## single O2 molecule + free-standing graphene with an O-substituted divacancy (4 rim atoms replaced by O), TS geometry for crossing the membrane
r²SCAN+rVV10 results
distance between the center of mass and the sheet midplane: 0.00 angstrom
lateral center-of-mass offset from the defect center: 0.00 angstrom
acute inclination of the molecular axis to the sheet normal: 26 °
net charge of the molecule from Bader analysis: -0.03 e
d_min(O···O), molecule to sheet: 2.27 angstrom
oxygen-oxygen bond length in the molecule: 1.222 angstrom

## amorphous ternary oxide containing indium and gallium in a mole ratio of 2 to 1, O atom (bonded to 3 In and 1 Ga at 1.95 to 2.30 Å), pristine, quenched model 4
HSE06 on r²SCAN geometries results
remark: such values missed their lab check; a learned potential made the glass
¹⁷O quadrupolar coupling constant C_Q: 2.86 MHz

## baddeleyite-type HfO2, Si-Nb pair (Si(Hf)–Nb(Hf)), charge -1, spin 1, about C1 symmetry, nucleus: O with 1 Si at 1.86 Å, 2 Hf at 2.23 to 2.36 Å and 1 Nb at 2.24 Å, 2.24 Å from the atom with the most spin
HSE06 hybrid DFT results
¹⁷O principal hyperfine coupling constant (smallest in magnitude): -1.12 MHz
¹⁷O principal hyperfine coupling constant (middle by magnitude): 1.79 MHz
principal component of A(¹⁷O) with the largest absolute value: -3.85 MHz
A_iso^core(¹⁷O): -0.49 MHz

## hexagonal AlN (layered, basal planes fixed flat) with site occupancies of 4.17% Zn (cation) and 4.17% O (anion), fully relaxed, single Al46Zn2N46O2 SQS
DFT-LDA results
remark: the same calculation in HSE06 missed its lab check
calculated band gap (counting any defect levels): 3.40 eV

## zinc-blende SiGe (#216), vacancy-Sb pair (v(Si)–Sb(Si)), chemically ordered alloy, total spin moment of 1 μ_B in the 0 charge state and 2 μ_B in the -1 charge state
DD-r²SCAN results
remark: the same atoms are lower as another defect; the spin is unsure; from an extrapolated curve; such barriers missed their lab check, and real ones can be far lower
classical e⁻ capture barrier (CCD curve crossing, q_initial = 0): 0.97 eV
Eb,p (classical, CC diagram, q = -1 before capture): 0.34 eV

## Si dangling-bond trap with three C back-bonds near the nitridated SiO2/4H-SiC interface on the polar faces, 0.7 Å into the 4H-SiC from interface 1, the Si face, (0001), of 4H-SiC against nitrided SiO2, total charge 0, reaction: Si-H + NH3 → Si-NH2 + H2
HISS results
remark: one path at one site in one model; an end point may not be fully relaxed; the path dips below its start; not checked against measurements
ΔE‡ (forward): 0.72 eV
reaction energy: 0.39 eV

## GaN (space group P6_3mc) doped with 6.1×10²⁰ cm⁻³ of As replacing 1.39% of the N atoms, neutral dopants on a regular lattice, r2SCAN cell of the dopant-free crystal, SOC off
LAK on r²SCAN geometries results
remark: not checked against measurements
conduction band velocity normalized to the undoped band's at the level one electron per dopant would reach (corrected for the dopant array's band folding): 1
conduction-band unfolding weight at the nominal Fermi energy for one electron per impurity: 97 %
fraction of conduction-band weight on arsenic at the level one electron per dopant would fill to: 0.5 %
contribution of the replaced host atom to the conduction band before doping, at the Fermi level for one electron per dopant: 0.9 %

## isolated Cu adatom on 2 ML of pseudomorphic Cu on W(110)
r²SCAN+rVV10 results
remark: this method missed its lab check on metal adatoms; the adatom is partly embedded, or the surface buckles under it; the added element's arrangement is assumed
ΔE_ads from the free atom (negative = exothermic): -3.909 eV

## amorphous In-Zn oxide (In:Zn = 1:2), O atom (bonded to 1 In and 3 Zn; 3.00 Å from the defect) at an O vacancy holding one H (charge +1; as H on metal; the missing O was bonded to 4 Zn; nearest metals Zn at 1.9 Å, Zn at 1.9 Å, Zn at 2.0 Å, Zn at 2.5 Å and Zn at 3.5 Å)
r2SCAN meta-GGA results
remark: not checked against measurements; a learned potential made the glass; without the cell's charged background, about 0.2 eV higher per unit of positive charge; with the core hole its sign may differ
O 1s binding energy shift without final-state effects, relative to the O average in the defect-free film: 0.33 eV
initial-state chemical shift of the O 1s XPS binding energy from the same atom's defect-free value: 0.08 eV

## β-Si3N4(0001) substrate with reactive-site densities of 6.0 NH2/nm² and 6.0 NH/nm², reaction N-ZrCl3* + NH3 + NH3 → N-ZrCl2(NH2)* + NH3·HCl (co-reactant's ligand exchange; following N-H* + ZrCl4 → N-ZrCl3* + HCl; the grafted Zr is bonded to one N and three NH2 of the surface), A = 1.50 nm² per surface cell
transition-state theory on rev-vdW-DF2//r²SCAN+rVV10 results
remark: r2SCAN+rVV10 missed its lab check on barriers; the products lie above the transition state; this method's largest rise lies between other states
log₁₀ of the first-order rate constant for reaction from the adsorbed state, in s⁻¹, at 100 °C: 1.7
log₁₀ of the first-order rate constant for reaction from the adsorbed state, in s⁻¹, at 200 °C: 3.5
log₁₀ of the first-order rate constant for reaction from the adsorbed state, in s⁻¹, at 300 °C: 4.6
log₁₀ of the first-order rate constant for reaction from the adsorbed state, in s⁻¹, at 400 °C: 5.4

## amorphous In-Ga-Zn oxide (In:Ga:Zn = 1:4:1), O atom (bonded to 2 Ga and 1 Zn; 3.50 Å from the defect) at interstitial H (charge -1; as H on metal; nearest metals Ga at 1.6 Å, Zn at 2.4 Å, Ga at 2.8 Å, Zn at 2.9 Å and Ga at 3.0 Å)
r2SCAN meta-GGA results
remark: not checked against measurements; a learned potential made the glass; usually not the lowest form at this charge; without the cell's charged background, about 0.2 eV higher per unit of positive charge; with the core hole its sign may differ
O 1s binding energy shift without final-state effects, relative to the O average in the defect-free film: -0.36 eV
initial-state chemical shift of the O 1s XPS binding energy from the same atom's defect-free value: 0.02 eV

## θ-Al2O3 (#12), vacancy-N pair (v(Al)–N(O)), charge +1, spin 1/2, on the Al site with 4 O at a mean 1.77 Å and the O site with 3 Al at a mean 1.83 Å, about C1 symmetry, nucleus: O with 4 Al at 1.87 to 2.00 Å, 2.34 Å from the atom with the most spin
r²SCAN on HSE06 geometries results
remark: in a test radical the isotropic part was over 25% off the all-electron value
¹⁷O isotropic hyperfine coupling constant: -12.6 MHz
anisotropic part b of the ¹⁷O hyperfine interaction (A∥ = a_iso + 2b): -5.04 MHz

## Ge substituting for Al at the Σ3 (112)[1-10] symmetric tilt grain boundary in CsCl-type RhAl, one solute atom per 0.87 nm²
r2SCAN meta-GGA results
remark: not checked against measurements
free-surface minus interface segregation energy per solute atom (Rice-Wang, negative = embrittling), with the most stable site on either fracture surface: -1.12 eV
segregation-induced change in ideal work of fracture per unit area, solute at its most stable site on either fracture surface: -0.21 J/m^2
solute segregation energy to the free surface of RhAl, substitutional bulk reference, most favourable site on either fracture surface (negative favours segregation): -1.66 eV

## aqueous cleavage of the Si-C bond of Si(OH)2F-CH2SiH3 (a cluster model of SiC or SiCO) by HF with H3O⁺, 1 M pre-complexed etchant, +3 explicit H2O, associative route
LC-ωPBE-D3(BJ)/SMD//B3LYP-D4 results
remark: this method missed its lab check
maximum Gibbs energy rise from the reactants or any minimum to a later transition state at 25 °C: 154.7 kJ mol⁻¹
decadic logarithm of the Eyring–Polanyi rate per bond in s⁻¹ at 25 °C with the pre-formed etchant complex at 1 mol dm⁻³: -14.3

## MgO, N-N pair (N(O)–N(O)), charge -1, spin 1/2, about D2h symmetry, nucleus: O with 6 Mg at 2.07 to 2.11 Å, 3.02 Å from the atom with the most spin, mean of 4 alike
HSE06 hybrid DFT results
¹⁷O isotropic hyperfine coupling constant: 1.08 MHz
anisotropic part b of the ¹⁷O hyperfine interaction (A∥ = a_iso + 2b): -0.09 MHz
oxygen-17 quadrupole coupling constant (QCC): 0.41 MHz
asymmetry parameter η: 0.29
Voronoi atomic spin population ρ: -0.001 electrons
site-projected net spin of p character (PAW sphere): -0.001 electrons

## reaction Rh(chd)* → Rh* + chd* on Rh(100), chd: 1,3-cyclohexadiene
harmonic transition-state theory on rev-vdW-DF2 results
remark: this method missed its lab check on barriers; the barrier may be far too high, as the path may not begin at the reactant's lowest pose; DFT didn't follow the whole path
log10 k_fwd (s⁻¹) at 200 °C: -3.0
log10 k_fwd (s⁻¹) at 300 °C: -0.1
log10 k_fwd (s⁻¹) at 400 °C: 1.9
log10(k_rev/s⁻¹) at 300 °C, per site at unit coverages: -1.1